Task: estimate the r2SCAN result for YFeNiGe2 (space group I-4m2).
Answer: Ni quadrupolar coupling constant C<sub>Q</sub> (absolute value) 3.12 MHz, highest zero-field quadrupole resonance frequency of the Ni nuclei 1.57 MHz, main component V<sub>zz</sub> of the EFG tensor at Ge 8.46 ×10²¹ V/m², Ge quadrupolar asymmetry parameter η<sub>Q</sub> 0.49, Ge quadrupolar coupling constant C<sub>Q</sub> (absolute value) 40.1 MHz and highest zero-field quadrupole resonance frequency of the Ge nuclei 6.55 MHz

Q: What does r2SCAN+U give for PuPdNiO<sub>6</sub> (space group P-31c)?
A: The O quadrupolar coupling constant C<sub>Q</sub> (absolute value) is 6.49 MHz and the highest zero-field quadrupole resonance frequency of the O nuclei is 1.72 MHz.